Simulation summary

At the HSE06-D3(BJ)//r²SCAN+rVV10 level, the reaction O-H* + Hf(NO3)4 → O-Hf(NO3)3* + HNO3 at a full inhibitor layer of acetylacetone (enol) (bound by Hacac + OH* → C5H7O2* + H2O; 3.3 per nm²) on amorphous HfO2 with 6.7 OH per nm² (1.19 nm² cell) (remark: not checked against measurements; one patch of a glass that a learned potential made; the inhibitors move aside, over an unknown barrier) shows a ΔE<sub>r</sub> for forming the adsorbed products from the non-interacting reactants of 0.06 eV and a reaction energy between isolated reactants and isolated products of 0.74 eV.
According to transition-state theory on rev-vdW-DF2//r²SCAN+rVV10, bis(ethylcyclopentadienyl)ruthenium adsorbed on a full inhibitor layer of 3-hexyne (bound by hexyne + H* → C6H11*; 3.1 per nm²) on TiN(111) covered by a complete O layer continuing the N sublattice, with H on one third of the O atoms (1.62 nm² supercell) (remark: not checked against measurements; with estimated vibrations) has a log10 of the first-order rate constant for molecular desorption in s⁻¹ at 150 °C of 12.7.